DFT results

PBE gives PbSi2O5 in Pmn21 a formation energy of -2.34 eV/atom.
r²SCAN gives trigonal AlCaLiAs2 in #156 a formation energy of -1.00 eV/atom.
r2SCAN+U gives rhombohedral VNbF7 in #146 a formation energy of -3.24 eV/atom.
r²SCAN gives tetragonal ZnCo2Nb in #139 a formation energy of -0.18 eV/atom.
r²SCAN predicts that monoclinic Hf2GeO6 in #15 has a formation energy of -3.07 eV/atom.
r²SCAN gives Sm2SnS5 in Pbam a formation energy of -1.69 eV/atom.
r²SCAN gives orthorhombic Ga2Ca3P4 in #58 a formation energy of -1.05 eV/atom.
r²SCAN gives Cu5O8 in I-4m2 a formation energy of -0.43 eV/atom.
r2SCAN+U gives triclinic LiMn2O6As in #2 a formation energy of -1.90 eV/atom.
r²SCAN gives monoclinic Cr2KO4 in #10 a formation energy of -2.23 eV/atom.
r²SCAN gives cubic Hg2AcNa in #225 (no spin) a formation energy of -0.45 eV/atom.
r²SCAN predicts that hexagonal Cu5NaS3 in #182 has a formation energy of -0.45 eV/atom.